Calculated properties

Compound; System; Functional; Remark; Result
CH adsorbed on the Ir(111) surface precovered with 3.9 × 10^14 N atoms/cm²; supercell area of 1.03 nm²; rev-vdW-DF2; -; "shortest interfacial C–Ir bond, adsorbate C to surface Ir 2.01 Å; intra-adsorbate C–H bond length 1.10 Å"
cleavage of the Si-O bond of Si(OH)3-OPO(OH)2, a phosphosilicate-glass cluster model, by H2O with the help of NH3, in aqueous solution; 3 additional explicit water molecules, 1 M etchant, associative pathway, not the lowest path found; ωB97M-V/C-PCM//B3LYP-D4; this method missed its lab check; effective activation Gibbs energy at 25 °C (maximum rise above the lowest preceding minimum, reactants included) 51.0 kJ/mol
a-Ga2O3; "Ga atom (bonded to 5 O; 3.98 Å from the defect) at an O vacancy holding one H (charge +1; as H on metal; the missing O was bonded to 3 Ga; nearest metals Ga at 1.8 Å, Ga at 2.2 Å, Ga at 2.3 Å, Ga at 3.1 Å and Ga at 3.6 Å)"; r²SCAN; "not checked against measurements; a learned potential made the glass; without the cell's charged background, about 0.2 eV higher per unit of positive charge; with the core hole its sign may differ"; "ΔE_B(Ga 1s, initial state) with respect to the pristine-film Ga average -0.10 eV; Ga 1s BE shift (initial state only, same atom, defective minus pristine) 0.00 eV"
thermal ALD of TiSi on Si-terminated TiSi(210) (axes b < c < a) from Ti(N(CH3)2)3Cp, then Si2H6; doses: 10 Pa for 2 s then 100 Pa for 10 s, with 5 s purges; a mean-field microkinetic model on rev-vdW-DF2 (worse than guessing on published processes); "this model missed its lab check; the model has no sink for the precursor's carbon, so any that stays limits growth; no growth of TiSi, with solid SiC favoured; that may be false, as this functional puts deposition too far uphill"; "net Si atom uptake per ALD cycle at 100 °C 0.00 atoms/nm²; net Ti atom uptake per ALD cycle at 100 °C 0.00 atoms/nm²; net Si atom uptake per ALD cycle at 200 °C 0.00 atoms/nm²; net Ti atom uptake per ALD cycle at 200 °C 0.00 atoms/nm²; net Si atom uptake per ALD cycle at 300 °C 0.00 atoms/nm²; net Ti atom uptake per ALD cycle at 300 °C 0.00 atoms/nm²"